Calculations on the Langmuir–Hinshelwood step Si2H6* + F* → SiH3SiH2* + HF* on the (110) surface of Mo precovered with 7.1 F per nm² (1.12 nm² of surface per periodic cell) with harmonic transition-state theory on r²SCAN+rVV10//rev-vdW-DF2 (remark: the same calculation in rev-vdW-DF2 missed its lab check on clean surfaces' barriers; the layer rearranges into a higher form than its reference, and a lower one may exist; an adsorbed state may be short-lived; an adsorbate has partly split) yield a log10 of the backward rate constant in s⁻¹ (300 °C, per site at unit coverages) of -1.4.

Calculations on dissociation of adsorbed MoOI4 into MoI4* and O* on Si-terminated t-MoSi2(112) (tetragonal) with harmonic transition-state theory on rev-vdW-DF2 (remark: this method missed its lab check on barriers; an earlier saddle may be higher) yield a log10 of the backward rate constant in s⁻¹ (300 °C, per site at unit coverages) of 8.1 and a log10 of the reaction probability per collision from the gas (300 °C) of 0.0.

Calculations on the step in which adsorbed Ti(CH3)Cl3 and adsorbed SiCl3 react to give adsorbed Ti(CH3)Cl2 and adsorbed SiCl4 on Si-terminated C54-TiSi2(111) with harmonic transition-state theory on rev-vdW-DF2 (remark: this method missed its lab check on barriers; a pose that displaces a surface atom is lower; only an estimate, as no saddle converged) yield a log10 of the backward rate constant in s⁻¹ (300 °C, per site at unit coverages) of 9.0.